First-principles data

compound & symmetry & system & method & remark & result & lab value \\
\hline
tetragonal K2SnCl6 & P4/mnc & -3% uniaxial strain along [001] & PBE & - & energy relative to the unstrained cell 0.987 meV/atom; uniaxial stress, positive in tension -0.317 GPa & - \\
WMoCdBaO8 & I-4, #82 & - & BLYP & - & volume 16 Å³ per atom & - \\
TiIn2ZnN4 & P-6m2, #187 & - & PBEsol & - & hole mass (harmonic mean over directions) 1.013 m_e & - \\
SiAs2 & Pa-3, #205 & keeping the SiP2 lattice & PET-OMAD-S (machine-learned potential) & - & longitudinal speed of sound in a polycrystal 6.799 km/s; transverse speed of sound in a polycrystal 3.450 km/s; elastic Debye temperature 463.7 K & - \\
galena (PbS) & Fm-3m & - & PBE & - & mean electron mass 0.13 electron masses & electron mass = 0.16 m_e (halite, density-of-states) \\
In2BAsSb2 & Pm & - & PBEsol+D3(BJ) & - & theoretical band gap 0.0 eV & - \\
GeSi2 & P-3m1, #164 & (0001)-plane biaxial strain: -1% & r2SCAN & - & mean electron mass 0.27 electron masses & - \\
Sr2NbTiO6 & P4/mmm & +4.5% biaxial strain in the (001) plane & r2SCAN & - & density of states within about 0.2 eV of the Fermi level 0.243 states/eV per atom; energy relative to the unstrained cell 57.34 meV/atom; mean in-plane stress, positive in tension 14.60 GPa & - \\
TaLi2SbO6 & R3, #146 & - & PBEsol & - & hole mass (harmonic mean over directions) 2.031 m_e; shear modulus (Hill average) 104.8 GPa; Young's modulus (Hill average) 252.7 GPa; elastic constant C11 260.8 GPa; elastic constant C12 49.06 GPa & - \\
Pd7Ti4Ge6 & Im-3m, #229 & - & PET-OMat-S (machine-learned potential) & - & shear modulus (Hill average) 38.89 GPa; Young's modulus (Hill average) 106.8 GPa; elastic constant C11 188.6 GPa; elastic constant C12 115.0 GPa; elastic constant C44 40.33 GPa; Poisson's ratio (Hill average) 0.372 & - \\
As2Te3 & - & 2D sheet, in-plane strain: +1.2%, biaxial & WC & - & mean electron mass 0.10 electron masses & - \\
CsSrBr3 & Pnma & - & LAK & - & volume 39 Å³ per atom & - \\
Ga5CdLi6 & P3m1, #156 & - & SevenNet-0 (machine-learned potential) & - & elastic constant C44 3.58 GPa; Poisson's ratio (Hill average) 0.437; longitudinal speed of sound in a polycrystal 3.041 km/s; transverse speed of sound in a polycrystal 1.016 km/s; elastic Debye temperature 137.0 K & - \\
NiPt3GeSi3 & Pm, #6 & - & PET-OMat-S (machine-learned potential) & - & volume 15 Å³ per atom & - \\
ReTiS3Se & P3m1, #156 & (0001)-plane biaxial strain: -3% & LDA & doubtful & density of states within about 0.4 eV of the Fermi level 0.634 states/eV per atom & - \\
NaSi2N3 & Cmc21, #36 & shear strain of +2.25% between the [100] and [001] directions & PBEsol & - & energy relative to the unstrained cell 1.491 meV/atom; shear stress 2.001 GPa & - \\
Bi2V3Sc3 & Amm2, #38 & at 2 GPa & PBE & doubtful & density of states within about 0.2 eV of the Fermi level 1.155 states/eV per atom & - \\
ScKO2 & R-3m, #166 & - & LDA & - & lattice constant a 3.169 Å; lattice constant c 17.94 Å; density 3.704 g/cm³; mean distance to the nearest neighbour 2.254 Å & a = 3.22, c = 18.3 Å (α-NaFeO2 type, powder), density = 3.46 g/cm³ (α-NaFeO2 type, powder) \\
InGaNAs & P3m1 & -1% biaxial strain in the (0001) plane & PET-MAD-S 1.6+D3(BJ) (machine-learned potential) & - & volume 18 Å³ per atom & - \\
CoZnCsF6 & Imma, #74 & - & r2SCAN & - & net moment 0.0 μB per atom & - \\
NiAu & C2/m & -2% biaxial strain in the (100) plane & PBEsol & - & volume 13 Å³ per atom & - \\
AgK5S3 & P-62m, #189 & - & PET-OMat-S (machine-learned potential) & - & volume 34 Å³ per atom & - \\
MnFePtCo9 & P3m1 & +2% biaxial strain in the (0001) plane, other dimensions held & SevenNet-0 (machine-learned potential) & - & energy relative to the unstrained cell 11.54 meV/atom; mean in-plane stress, positive in tension 7.862 GPa & - \\
ZnCd3S3Se & Imm2, #44 & - & PBEsol & - & theoretical band gap 1.0 eV & - \\
TaTiBa2O6 & P4/mmm, #123 & (001)-plane biaxial strain: -3% & PBE+rVV10L & - & density of states within about 0.2 eV of the Fermi level 0.226 states/eV per atom; energy relative to the unstrained cell 31.18 meV/atom; mean in-plane stress, positive in tension -12.92 GPa & - \\
Hg2Zn2S3Se & Pmm2, #25 & uniaxially strained by -1.6% along [100] & HSE06@PBE & - & theoretical smallest direct gap 1.210 eV & - \\
HfNbC2 & P4/mmm & +4.5% biaxial strain in the (001) plane, other dimensions held & PET-OMat-S (machine-learned potential) & - & energy relative to the unstrained cell 85.16 meV/atom; mean in-plane stress, positive in tension 22.67 GPa & - \\
Pt2CeSi2 & P4/nmm, #129 & - & MACE-MPA-0 (machine-learned potential) & - & energy of formation -1.1 eV per atom & - \\
YSc2Ga2N5 & R-3m & - & PBEsol & - & density 5.837 g/cm³; mean distance to the nearest neighbour 2.207 Å; lattice constant a 3.184 Å; lattice constant c 37.76 Å; mean distance from the Ga site to its 6 nearest neighbours 2.178 Å & - \\
Ti2SnO6 & C222, #21 & - & PBE & without LO-TO splitting & top optical phonon 937 cm⁻¹ & - \\
Mg4GeSiO8 & I-4, #82 & - & SevenNet-0 (machine-learned potential) & - & lowest optical phonon at the zone centre (negative if imaginary) 115.1 cm⁻¹ & - \\
BiNbLi2O6 & R3, #146 & - & PBEsol & doubtful & hole mass (harmonic mean over directions) 2.072 m_e & - \\